L10 NbIr | DFT-LDA | ΔHf -0.54 eV atom⁻¹
CaCu5-type LaNi5 (P6/mmm) | AM05 | ΔHf -0.26 eV atom⁻¹; vs expt.: formation enthalpy -159.1 kJ/mol (298 K, HCl solution calorimetry)
Ti2AlC MAX phase (P63/mmc) | RPBE | ΔHf -0.69 eV atom⁻¹
ferroelectric sodium nitrite | MS2 | ΔHf -0.87 eV atom⁻¹; vs expt.: formation enthalpy -358.65 kJ/mol, or -0.92929 eV/atom (298 K)
CaZn₂N₂ (P-3m1) | BLYP | ΔHf -0.36 eV atom⁻¹
trimagnesium diantimonide (P-3m1) | PET-MAD (a learned potential that was trained on r²SCAN), at its own relaxed structure and not DFT's | ΔHf -0.50 eV atom⁻¹; vs expt.: formation enthalpy -300.1 kJ/mol
Ba₃Dy₂P₄S₁₆ (Pbcn) | BLYP | ΔHf -1.20 eV atom⁻¹
rock-salt lithium hydride | MS2 | ΔHf -0.52 eV atom⁻¹; vs expt.: formation enthalpy -21.666 kcal/mol (298 K, reaction calorimetry with water)